Calculated properties

Task: estimate the r2SCAN+rVV10 with HSE06 band edges result for tetragonal BiOF (001)/hexagonal MoTe2 (0001).
Answer: valence-band edge of BiOF above that of MoTe2 -2.36 eV and conduction-band edge of BiOF above that of MoTe2 0.637 eV

Q: What does r2SCAN+rVV10 with HSE06 band edges give for tetragonal SrO2 (001)/cubic C (100)?
A: The valence-band edge of SrO2 above that of C is 0.385 eV and the conduction-band edge of SrO2 above that of C is -0.216 eV.

Q: What does r2SCAN+rVV10 with HSE06 band edges give for cubic NaCl (100)/tetragonal K2MgH4 (001)?
A: The valence-band edge of NaCl above that of K2MgH4 is -2.53 eV and the conduction-band edge of NaCl above that of K2MgH4 is -0.448 eV.

Task: estimate the r2SCAN+rVV10 with HSE06 band edges result for hexagonal Al5C3N (0001)/tetragonal CuInSe2 (101).
Answer: valence-band edge of Al5C3N above that of CuInSe2 0.0204 eV and conduction-band edge of Al5C3N above that of CuInSe2 1.58 eV

Q: What does r2SCAN+rVV10 with HSE06 band edges give for trigonal SiO2 (01-11)/cubic Li2AgSb (110)?
A: The valence-band edge of SiO2 above that of Li2AgSb is -5.40 eV and the conduction-band edge of SiO2 above that of Li2AgSb is 1.80 eV.

Task: estimate the r2SCAN+rVV10 with HSE06 band edges result for orthorhombic InVO4 (011)/orthorhombic Ta3N5 (110).
Answer: valence-band edge of InVO4 above that of Ta3N5 -2.53 eV and conduction-band edge of InVO4 above that of Ta3N5 -0.119 eV

Task: estimate the r2SCAN+rVV10 with HSE06 band edges result for tetragonal La2O2Te (101)/tetragonal SnO2 (110).
Answer: valence-band edge of La2O2Te above that of SnO2 3.49 eV and conduction-band edge of La2O2Te above that of SnO2 3.26 eV

Q: What does r2SCAN+rVV10 with HSE06 band edges give for SnSe (010) (Cmcm)/orthorhombic PbZrO3 (001)?
A: The valence-band edge of SnSe above that of PbZrO3 is 2.05 eV and the conduction-band edge of SnSe above that of PbZrO3 is -0.995 eV.